DFT results

Q: What does r2SCAN on HSE06 geometries give for Se on Si's site in diamond cubic Si (Fd-3m) (charge +1, spin 1/2, about Td symmetry, nucleus: Se with 4 Si at 2.51 to 2.54 Å, part of the defect, 2.51 Å from the atom with the most spin) (remark: the isotropic part lacks core polarization; in a test radical the isotropic part was over 25% off the all-electron value)?
A: The selenium-77 isotropic hfcc is 1686 MHz and the axial part b of the ⁷⁷Se hyperfine interaction (A∥ = a_iso + 2b) is 0.00 MHz.